harmonic transition-state theory on rev-vdW-DF2 predicts that the reaction CH2C(C)CH* → CH2CC* + CH* on Ru/Si-terminated CsCl-type RuSi(110) (remark: this method missed its lab check on barriers) has a log10 of the forward rate constant in s⁻¹ at 200 °C of 5.4, a log10 of the forward rate constant in s⁻¹ at 300 °C of 6.9, a log10 of the forward rate constant in s⁻¹ at 400 °C of 8.0 and a log10 kb (s⁻¹ per site, unit coverages) at 300 °C of 6.8.
r2SCAN-D4//ωB97X-D3(BJ) predicts that gaseous SbPhCl2 (name: dichloro(phenyl)antimony) (remark: not checked against measurements) has a vertical ionisation energy (VIE) of 9.05 eV, an adiabatic IP of 8.72 eV, a vertical electron affinity (VEA) of 0.58 eV, an EA (adiabatic) of 1.81 eV and a VDE (anion) of 3.22 eV.
DFT (r2SCAN) gives F_O in a-In2O3 (at an O site originally bonded to In at 2.06 Å, In at 2.13 Å, In at 2.21 Å, In at 2.44 Å, Fermi level at the conduction band minimum, against ½F2 and ½O2) (remark: a learned potential made the glass; not checked against measurements; one site in one model; in a larger cell the conduction band may take its electrons; the ion has left its site, so it's more like an interstitial near a neutral vacancy; includes a lasting rearrangement of the glass) a ΔEf (charge -1) of 1.71 eV.
transition-state theory on optB88-vdW//r2SCAN+rVV10 gives the reaction [C4H12NSi]* + Hf(NMe2)4 → NMe2* + [C4H12NSi]Hf(NMe2)3* (Hf(NMe2)4 = tetrakis(dimethylamido)hafnium) at a full inhibitor layer of bis(dimethylamino)dimethylsilane (bound by SiMe2(NMe2)2 → SiC4H12N* + C2H6N*; 1.3 per nm²) on clean W(110) (1.48 nm² cell, gas at 10 Pa) (remark: not checked against measurements; from a constrained structure, not a true saddle; with estimated vibrations) a log k (base 10, k in s⁻¹) for the surface reaction from the adsorbed state at 250 °C of -21.1.
r2SCAN+rVV10 gives the reaction Si-H + CH3OH → Si-OCH3 + H2 of one molecule with one Si-H bond in amorphous silicon nitride with 20 at.% incorporated H (SiN:H, simulated as Si44N62H26) (at one 1.47 Å bond picked as typical, with the attacked Si bonded to H at 1.47, N at 1.69, N at 1.70 and N at 1.71 Å, and the leaving H to 1 Si, in the product) (remark: the glass is a bond-switching model) a Si···O separation of the attacked centre and the guest molecule's O of 1.65 Å.
r2SCAN ΔSCF on r2SCAN+rVV10 geometries gives an O atom (in CO; bonded to C) of the adsorbed product of the step Ru(dmbd)(CO)3 → Ru(dmbd)(CO)2* + CO* (dmbd = 2,3-dimethylbutadiene) on clean Co(0001) (coverage 1.19 per nm²) (remark: not checked against measurements; the product may have lower forms) a work-function-corrected O 1s binding-energy shift (φ of the adsorbate-free surface added) relative to C-bound O in the free Ru(dmbd)(CO)3 molecule of -3.34 eV, an initial-state part of the O 1s shift (relative to O bonded to C in gaseous Ru(dmbd)(CO)3, after adding the adsorbate-free surface's work function) of -0.21 eV and a final-state (screening) part of the O 1s shift (relative to O bonded to C in gaseous Ru(dmbd)(CO)3, after adding the adsorbate-free surface's work function) of -3.13 eV.
r2SCAN+rVV10 gives an m-Hf0.5Zr0.5O2 (-101) slab in vacuum (P21/c, 8 cation layers) (Hf and Zr in alternate planes, at -3% biaxial strain, bare) (remark: not checked against measurements) an effective CN in cation plane 1, numbered from the surface inward and averaged over both faces of 5.3, an effective CN in cation plane 2, numbered from the surface inward and averaged over both faces of 6.9, an effective CN in cation plane 3, numbered from the surface inward and averaged over both faces of 6.7 and an effective CN in cation plane 4, numbered from the surface inward and averaged over both faces of 6.8.
DFT (r2SCAN) predicts that the Σ65 (810)[001] symmetric tilt grain boundary in fcc Al has a radius of the largest interstitial hole, to the nearest nucleus of 2.46 Å.
BEEF-vdW on rescaled rev-vdW-DF2 geometries predicts that Ni in place of one Si atom 3.1 Å below the Ni-terminated δ-Ni2Si(100) surface (axes b < a < c) (remark: the same calculation in rev-vdW-DF2 missed its lab check on pure metals) has a segregation energy E_seg with respect to the same type of site at a depth of 3.5 Å (negative if this site is favoured) of 0.25 eV.
DFT (r2SCAN) predicts that an O atom (bonded to 2 Ga and 1 Zn; 2.79 Å from the defect) at an O vacancy holding one H (charge -1; as H on metal; the missing O was bonded to 1 In, 1 Ga and 2 Zn; nearest metals Ga at 1.5 Å, In at 1.9 Å, Zn at 2.2 Å, In at 3.0 Å and In at 3.6 Å) in amorphous multicomponent oxide with In, Ga and Zn cations in a mole ratio of 2:1:2 (remark: such values missed their lab check; a learned potential made the glass; metals trap two of the electrons, and in HSE06 such forms are almost never as stable as charge +1) has a ¹⁷O quadrupolar coupling constant C_Q of 4.99 MHz and an asymmetry parameter η of the electric field gradient tensor of 0.45.
RPBE ΔSCF on r2SCAN+rVV10 geometries predicts that a surface Ir atom (bonded to 9 Ir, and to Br of the adsorbate; 1.2 Å below the adsorbate-free surface's top heavy atom; one of 2 alike) beside reacted HBr (split into Br (on Ir) and H (on O)) on Ir(111)-(2×2)-O (θ = 1/4, fcc sites) (coverage 0.98 per nm²) (remark: other products may be lower) has an Ir 4f7/2 BE (vs. EF, one-point calibration to experiment) of 60.33 eV and a XPS chemical shift of Ir 4f7/2 from the substrate component of -0.48 eV.
ωB97M-V//ωB97X-D3(BJ) gives gaseous Sn(O2CH)⁻ (rearranged, anion of: (formato)tin) a multiplicity of the most stable spin state of 3.
rev-vdW-DF2 gives SiI4(ads) on CoSi(100) with Co/Si termination (remark: an adsorbate has partly split) a shortest interfacial I–Co bond, adsorbate I to surface Co of 2.55 Å, a shortest adsorbate-surface Si-Si bond length of 2.44 Å and a longest iodine-silicon bond length in the adsorbate of 2.97 Å.
B2GP-PLYP-D3(BJ)//ωB97X-D3(BJ) gives the Mn(CO)4⁻ + H dissociation channel of electron attachment to an isolated MnH(CO)4 molecule (remark: not checked against measurements; the double hybrid and the other functionals disagree) a thermochemical threshold at 0 K of -0.53 eV.
optB88-vdW//r2SCAN+rVV10 gives the reaction [C6H6N]* + MoO2Cl2 → Cl* + [C6H6N]MoO2Cl at a full inhibitor layer of aniline (bound by aniline + OH* → C6H6N* + H2O; 4.3 per nm²), less one molecule per cell, on amorphous InGaZnO4 with 6.9 OH per nm² (1.16 nm² cell) (remark: not checked against measurements; in the adsorbed product the ligand only bridges to the surface; one patch of a glass that a learned potential made; the slab has a lower form) a reaction energy with the products still adsorbed, referenced to the separated reactants of -0.46 eV.
ωB97M-V//ωB97X-D3(BJ) gives the gas-phase dissociative ionization e⁻ + 4-FC6H4NH2 → C6H6N⁺ (SMILES Nc1cc[c]cc1) + F + 2 e⁻ (parent molecule: 4-fluoroaniline) a thermochemical threshold at 0 K of 13.05 eV.